According to r2SCAN meta-GGA, Hf₃Pd₂Al₇ intermetallic (#166) has a bulk modulus of 139 GPa.

At the r2SCAN meta-GGA level, BaCu₂Al₉ intermetallic (#141) shows a mean Bader basin volume (Ba) of 24.7 Å³, a mean Bader basin volume (Cu) of 20.2 Å³ and a mean Bader basin volume (Al) of 16.2 Å³.

According to r2SCAN+rVV10, the cadmium palladium chloride CdPdCl₄ (#14) has a mean Bader basin volume (Cd) of 16.4 Å³, a mean Bader basin volume (Pd) of 16.9 Å³ and a mean Bader basin volume (Cl) of 26.6 Å³.

According to r2SCAN+U, the bismuth copper iron oxide Bi₂CuFeO₆ (#146) has a bulk modulus of 121 GPa.

At the r2SCAN meta-GGA level, MgIrIn₄ intermetallic (#51) shows a volume of 22.3 Å³ per atom.

At the r2SCAN+rVV10 level, Hg2SnCl2 (R-3m) shows a distance to the next valence band of 1.40 eV.

At the r2SCAN+U+rVV10 shifted to the HSE06 gap level, Rb₂MoI₂Cl₄ (#139) shows a refractive index at 589 nm (across c) of 2.06 and a refractive index at 589 nm (along c) of 2.19.

At the r2SCAN+rVV10 level, Y₂AtCl₂ (#12) shows a mean Bader charge (Y) of 1.16 e, a mean Bader charge (At) of -0.65 e and a mean Bader charge (Cl) of -0.83 e.

At the r2SCAN meta-GGA level, SrZn₂In₂ intermetallic (#139) shows a formation energy of -0.39 eV per atom.

At the r2SCAN meta-GGA level, the yttrium gold germanide Y₃Au₄Ge₂ (#12) shows a width of hyperbolic range of 0.00 eV and a mean interband ε2 from 800 to 2500 nm of 36.

At the HSE06 hybrid DFT level, the strontium gold arsenide SrAuAs (#187) shows a calculated band gap with spin-orbit coupling of 0.00 eV.

At the r2SCAN meta-GGA level, PtAu2Zn3 (C2/c) shows a plasma frequency of 6.68 eV, a rms Fermi velocity of 9.51 ×10⁵ m/s, a resistivity times mean free path of 11.1 ×10⁻¹⁶ Ω m², a lowest plasma frequency of 6.03 eV, a highest plasma frequency of 7.11 eV and a resistivity times mean free path along best axis of 10.1 ×10⁻¹⁶ Ω m².

According to r2SCAN meta-GGA, YTi₂ intermetallic (#63) has a net magnetic moment of 0.00 μB per atom.

At the r2SCAN meta-GGA level, MnH3C7O3 (P-1) shows a r2SCAN gap without the coupling of 2.73 eV.

At the r2SCAN+SOC level, Tl2GaAlS4 (I-4) shows a valence spin splitting of 0.00 meV and a conduction spin splitting of 550 meV.

At the r2SCAN meta-GGA level, the magnesium palladium phosphide Mg₃Pd₇P₂ (#65) shows a formation energy of -0.59 eV per atom.

At the r2SCAN meta-GGA level, the lithium ytterbium iridium oxide LiYb₂IrO₆ (#14) shows a net magnetic moment of 0.00 μB per atom.

According to r2SCAN+rVV10, C₆H₁₂N₂O₅S (#2) has a mean Bader basin volume (C) of 9.6 Å³, a mean Bader basin volume (H) of 3.7 Å³, a mean Bader basin volume (O) of 16.5 Å³, a mean Bader basin volume (N) of 12.5 Å³ and a mean Bader basin volume (S) of 3.5 Å³.

According to r2SCAN meta-GGA, CaMoO₃(SeO₃) (#2) has an elastic constant (C11) of 112 GPa, an elastic constant (C12) of 49.5 GPa, an elastic constant (C13) of 37.0 GPa, an elastic constant (C22) of 245 GPa, an elastic constant (C23) of 35.0 GPa and an elastic constant (C33) of 96.4 GPa.

According to r2SCAN+rVV10, Co₂SbTe₂ (#194) has a volume of 20.2 Å³ per atom.

At the r2SCAN meta-GGA level, LaAu5 (F-43m) shows a permittivity at 633 nm (ε1) of -5.0 and a permittivity at 633 nm (ε2) of 10.

At the r2SCAN+rVV10 level, C15H10O2 (P-1) shows a nearest neighbours (C–H) of 1.08 Å, a nearest neighbours (C–O) of 1.21 Å and a nearest neighbours (C–C) of 1.35 Å.

At the r2SCAN meta-GGA level, Ca₃Zn₂In intermetallic (#65) shows a states at the Fermi level of 0.55 per eV per atom.

According to r2SCAN meta-GGA, TlCuAsO4 (C2/c) has a distance to the next valence band of its spin of 0.00 eV.